DFT results

Compound	Symmetry	Case	Functional	Remark	Result
Lu2AuAlSe5	P3m1	-	rev-vdW-DF2	-	heat of formation -1.1 eV per atom
Sn2GeSi	P-4m2	(001) biaxial strain, ε = -1%	PET-OMat-S (machine-learned potential)	without LO-TO splitting	highest-frequency Γ mode without LO–TO splitting 326 1/cm